| Compound | Symmetry | Theory | Remark | Alloy formation enthalpy from the P-1 parent compounds CaAsP₂ and SrAsP₂ [meV/atom] |
|---|---|---|---|---|
| triclinic SrCaAs₂P₄ | P1 | r²SCAN+D3(BJ) | doubtful: it includes the strain energy of another functional's geometry | 7.339 |